Simulation summary

Calculations on ordered LaGa3.5Al0.5 (space group P-4m2) with r²SCAN yield a formation energy of -0.54 eV/atom.
With r²SCAN+U+rVV10, we obtain for TlFeO2Br2 (space group Pmm2) a volume of 20.2 Å³/atom.
Calculations on Hf2 Sb3 Sn1 (space group P-4m2) with r²SCAN yield a reflectance (450 nm) of 51 %, a reflectance (550 nm) of 53 %, a reflectance (633 nm) of 50 % and a reflectance (650 nm) of 49 %.
With r²SCAN, we obtain for Mg1 O12 Rh3 Sr4 (space group Im-3m) a net magnetic moment of 0.31 μB/atom.